Computed values

Q: What does r²SCAN+rVV10 give for a surface O atom (bonded to 3 Ru, and to Al of the adsorbate; 0.1 Å above the adsorbate-free surface's top heavy atom) beside intact adsorbed AlH3(NMe3) on Ru(0001), with a quarter layer of O in hcp hollows (2×2) (coverage 0.99 per nm²) (remark: at best metastable, as a reacted form is lower)?
A: The smallest bonded O–Ru distance is 2.05 Å, the O-Ru bond length (max) is 2.08 Å and the surface–adsorbate O–Al bond length is 1.99 Å.